{"formula": "yttrium molybdenum nitride YMoN3", "sg": "#15", "xc": "DSH", "calculated band gap [eV]": 3.20}
{"formula": "YSbS3", "sg": "#11", "xc": "DFT (PBEsol)", "calculated band gap [eV]": 0.70}
{"formula": "platinum arsenide PtAs", "sg": "#194", "case": "(10-10) face, t_film = 13.4 Å", "xc": "EV93", "calculated band gap [eV]": 0.00}
{"formula": "RbTiSe2", "sg": "C2/c", "case": "(001) surface, 11.0 Å film", "xc": "HSE06 hybrid DFT", "calculated band gap [eV]": 1.04}
{"formula": "Mg5PdAg4 intermetallic", "sg": "#123", "case": "(101) face, t_film = 12.7 Å", "xc": "r2SCAN meta-GGA", "calculated band gap [eV]": 0.00}
{"formula": "SnGe3S2Se2(11-20) surface", "sg": "#160", "case": "t_film = 9.8 Å", "xc": "DFT-LDA", "calculated band gap [eV]": 0.54}
{"formula": "Ga6NSb3As2", "sg": "#6", "xc": "HSE06 hybrid DFT", "calculated band gap [eV]": 0.00}
{"formula": "Hf2TaSe4Te2", "sg": "#12", "xc": "DFT-LDA", "calculated band gap [eV]": 0.00}
{"formula": "TiPt3Cu2", "sg": "P2/m", "xc": "MS-PBEl", "calculated band gap [eV]": 0.00}
{"formula": "palladium telluride Pd3Te2", "sg": "#72", "xc": "r2SCAN meta-GGA", "calculated band gap [eV]": 0.00}
{"formula": "MnFeAl", "sg": "P4/nmm", "case": "(100) surface, 7.0 Å film", "xc": "r2SCAN meta-GGA", "calculated band gap [eV]": 0.00}
{"formula": "Mg2Ga2Al3 intermetallic", "sg": "#12", "case": "(110) face, t_film = 11.2 Å", "xc": "HSE06 hybrid DFT", "calculated band gap [eV]": 0.00}
{"formula": "VNi5", "sg": "C2/m", "xc": "N12", "calculated band gap [eV]": 0.00}
{"formula": "ScNbGe", "sg": "I4/mmm", "case": "(001) surface, 22.2 Å film", "xc": "PBEsol+DMFT", "calculated band gap [eV]": 0.00}
{"formula": "MoPtNi2 intermetallic", "sg": "#139", "case": "(100) face, t_film = 9.3 Å", "xc": "DFT-LDA", "calculated band gap [eV]": 0.00}
{"formula": "V7Pt intermetallic", "sg": "#139", "xc": "r2SCAN meta-GGA", "calculated band gap [eV]": 0.00}
{"formula": "Co2CuAgAl4 intermetallic", "sg": "#21", "xc": "HSEsol", "calculated band gap [eV]": 0.00}
{"formula": "titanium selenide Ti2Se3", "sg": "#167", "xc": "DFT-LDA", "calculated band gap [eV]": 0.00}
{"formula": "Sr2PdCuAs2", "sg": "P-6m2", "xc": "r²SCAN-L", "calculated band gap [eV]": 0.00}
{"formula": "Co2Pt2Cu3", "sg": "C2/m", "xc": "HISS", "calculated band gap [eV]": 0.00}
{"formula": "BaSnBi2 intermetallic", "case": "slab cut parallel to the (001) plane, around 9 Å in thickness, indices relative to the ordered structure's axes, outermost Bi exchanged for P", "xc": "HSE06 hybrid DFT", "calculated band gap [eV]": 0.00}
{"formula": "YAgSSe", "sg": "#4", "xc": "HSE06 hybrid DFT", "calculated band gap [eV]": 1.94}
{"formula": "SrPt4Ga2 intermetallic", "sg": "#136", "xc": "HSE06 hybrid DFT", "calculated band gap [eV]": 0.00}
{"formula": "gallium scandium indium nitride GaScInN3", "sg": "#9", "xc": "DFT-LDA", "calculated band gap [eV]": 1.86}